Computed values

[r²SCAN] KAgAu2Se2 [C2/m]: formation enthalpy = -0.50 eV/atom
[PET-MAD-S 1.6 (machine-learned potential)] MgYPt2 [Fm-3m, no. 225]: longitudinal sound speed in the polycrystalline material = 3.272 km s⁻¹, polycrystalline shear wave velocity = 1.150 km s⁻¹, Debye characteristic temperature from elastic data = 146.3 K
[PBEsol] PdPtAgIn [I4/mmm, no. 139]: electronic density of states near the Fermi level (within about 0.2 eV) = 0.294 states/eV per atom, Voigt–Reuss–Hill shear modulus = 44.92 GPa, VRH-averaged elastic modulus E = 123.3 GPa, stiffness matrix element C11 = 218.0 GPa, stiffness matrix element C12 = 109.3 GPa, stiffness matrix element C13 = 153.0 GPa
[LDA] PbCdSn2Se4 [Pmmm, no. 47]: mean atomic volume = 25.2 A^3/atom